{"formula": "Ta₃W₃C₂N₄", "sg": "P3m1", "case": "v_C (q = 0) (next to 6 W), 48-atom supercell", "xc": "r2SCAN+SOC", "DOS near EF (about ±0.4 eV) [states/eV per atom]": 0.179}